the gas-phase dissociative ionization e⁻ + ScH → Sc⁺ + H + 2 e⁻ by ωB97M-V//ωB97X-D3(BJ) (remark: not checked against measurements; a ground state's spin is unsure; spin-contaminated) => thermodynamic threshold (T = 0 K) 8.75 eV
polar orthorhombic Hf0.5Zr0.5O2 (space group 29) with cation-site Mg at 3.12% and compensating O vacancies on 1.56% of the O sublattice, coherently strained (001) film, -1% biaxial, disorder represented by one Zr16Hf15MgO63 quasirandom cell, single ferroelectric domain, 1-axis long, 3-axis parallel to the fluorite-referenced polarization by DFT-r2SCAN (remark: not checked against measurements) => piezoelectric coefficient e33 -0.85 C/m2, piezoelectric coefficient e31 -1.15 C/m2, piezoelectric coefficient e32 -1.54 C/m2, piezoelectric coefficient e15 -0.15 C/m2, piezoelectric coefficient e24 0.74 C/m2
AlMe2Cl adsorbed on AlN(0001), with three F for every four top Al atoms, molecularly adsorbed at 1.00 per nm² by r²SCAN+rVV10 (remark: the slab has an unscreened polarization field; at best metastable, as a reacted form is lower in r2SCAN+rVV10; a bond of the surface opens) => q_ads (Bader, net) 0.13 e, adsorbate-induced shift of the vacuum level -0.02 eV
Mo impurity at the coincidence-matched Ru(0001)/Ta(110) (bcc) heterointerface, energetically preferred site, coverage of one solute per 0.76 nm², surface cells matched 6:5, misorientation 19.5°, Ta in-plane strains 0.2% and -1.8% by DFT-r2SCAN (remark: an idealized interface, with no sites tried inside the Ta) => solute-to-nearest-Ru distance for the Mo solute 2.62 angstrom, QTAIM charge of the Mo solute 0.86 e, V_Vor(Mo solute) 13.6 Å3
amorphous SiO2 with 4.1 OH per nm², MoCl5 adsorbed on a full inhibitor layer of pinacolborane (bound by HBpin + H* → BC6H12O2* + H2; 2.8 per nm²), 1.45 nm² cell by HSE06-D3(BJ)//r²SCAN+rVV10 (remark: not checked against measurements; one patch of a glass that a learned potential made; the reference layer relaxed to a lower form; the slab has a lower form) => molecular adsorption energy, E(surface + molecule) − E(surface) − E(molecule) -0.75 eV
bare Ru(0001) surface, reaction [C2H3O2]* + Hf(OtBu)4 → OtBu* + [C2H3O2]Hf(OtBu)3* (Hf(OtBu)4 = tetrakis(tert-butoxo)hafnium) at a full inhibitor layer of acetic acid (bound by AcOH → C2H3O2* + ½ H2; 7.6 per nm²), less one molecule per cell,, surface cell area 1.57 nm², p = 10 Pa by transition-state theory on r²SCAN+rVV10 (remark: not checked against measurements; from a constrained structure, not a true saddle; the final products' energy is unknown; with estimated vibrations) => log10(r_net / s⁻¹) per site at 150 °C, competing reactions neglected -53.3, log10(r_net / s⁻¹) per site at 250 °C, competing reactions neglected -44.2, log10(r_net / s⁻¹) per site at 350 °C, competing reactions neglected -37.9
TiBr2* ⟶ TiBr* + Br* at the Al-terminated (110) facet of γ-phase TiAl by harmonic transition-state theory on r²SCAN+rVV10//rev-vdW-DF2 (remark: the same calculation in rev-vdW-DF2 missed its lab check on barriers; the energy of spin polarization is rev-vdW-DF2's; the slab's lower magnetic state isn't used) => log10(k_f/s⁻¹) at 200 °C 2.2, log10(k_f/s⁻¹) at 300 °C 3.9, log10(k_f/s⁻¹) at 400 °C 5.2, log10 of the reverse reaction rate per site in s⁻¹ at unit coverages and 300 °C 11.2
vitreous MgSiO3, reaction Si-O + H2O → Si-OH + H-O of one molecule with one Si-O bond, one representative site: d(Si–O) = 1.62 Å, attacked Si neighbors 4 O, leaving O neighbors 1 Si + 2 Mg, ∠Si–O–X = 98°, 130° from this bond by r²SCAN+rVV10 (remark: barely checked against measurements; a learned potential made the glass; other bonds change too; probably about 0.2 eV too low, to judge by coupled cluster on molecules; the search is unsure in glasses with a metal; the attacked bond doesn't fully break) => ΔE‡ (relative to the separated gas molecule and glass) 1.58 eV
gaseous carbon dioxide (CO2), C atom (bonded to 2 O), in the isolated-molecule limit by HSE06 ΔSCF on r²SCAN+rVV10 geometries => C 1s ionization potential (IP, relative to vacuum, aligned to one experimental line) 297.91 eV, XPS chemical shift of C 1s vs. C bonded to 4 H in CH4(g) 7.07 eV
non-crystalline InGaZnO4 formed by cooling at 270 kelvin per picosecond, O atom (bonded to 3 In and 1 Ga at 1.95 to 2.20 Å), defect-free, melt-quenched sample 1 by DFT-r2SCAN (remark: such values missed their lab check; a learned potential made the glass) => C_Q (e²qQ/h) of ¹⁷O 1.08 MHz, quadrupolar asymmetry parameter η_Q 0.52
gas-phase reaction HfCp(NMe2)3 → HfCpH(NMe2)2 + MeN=CH2 by ωB97M-V//PBE0-D3(BJ) (remark: not checked against measurements) => reaction enthalpy at 298 K 178.1 kJ/mol, reaction Gibbs free energy at 298 K and 1 bar 127 kJ/mol, reaction Gibbs free energy at 500 K and 1 bar 90 kJ/mol, reaction Gibbs free energy at 700 K and 1 bar 54 kJ/mol
amorphous Al2O3, reaction Al-O + H2O → Al-OH + H-O of one molecule with one Al-O bond, at one 1.79 Å bond picked as typical, with the attacked Al bonded to 4 O, and the leaving O to 3 Al at angles of 125° and 134° to the bond by rev-vdW-DF2 on r²SCAN+rVV10 geometries (remark: not checked against measurements; a learned potential made the glass; other bonds change too; the search is unsure in glasses with a metal) => initial-state energy (molecule next to the bond) referenced to the free gas and the bare glass 0.47 eV
Rh (Fm-3m), unsupported (110) film with a thickness of 0.67 nm, made, 5 atomic layers thick, top surface covered by an ordered chlorine overlayer at 9.8 atoms nm⁻² by RPBE on rescaled r²SCAN geometries (remark: functionals differ widely on its moments) => max. site magnetic moment 0.35 μ_B, minimum local magnetic moment (negative if antiparallel to the largest) 0.00 μ_B, net total of the atom-resolved magnetic moments (6-atom cell) 0.85 μ_B
Ca + Mo system (two neutral atoms in free space), lowest state found, impact parameter b = 0, vs. E_cm by scalar-relativistic ωB97M-V (remark: not checked against measurements) => turning-point distance for a collision energy of 1000 eV 0.571 angstrom, turning-point distance for a collision energy of 3000 eV 0.3907 angstrom
Al5Mo (R-3c), interstitial Al by DFT-PBEsol (remark: the same calculation in r2SCAN missed its lab check on diffusion in compounds) => activation energy for migration within the ab plane 0.25 eV, E_a for diffusion in the a–b plane, formation energy included, stoichiometric material at 300 °C 4.74 eV
an isolated pair of neutral V and Cr atoms, lowest electronic state found, relative to the separate atoms by scalar-relativistic r²SCAN (remark: not checked against measurements) => interaction energy ΔE_int at 0.2 Å 10327.4 eV, interaction energy ΔE_int at 0.25 Å 6376.1 eV, interaction energy ΔE_int at 0.3 Å 4085.3 eV, interaction energy ΔE_int at 0.35 Å 2732.6 eV, interaction energy ΔE_int at 0.4 Å 1909.6 eV, interaction energy ΔE_int at 0.45 Å 1388.5 eV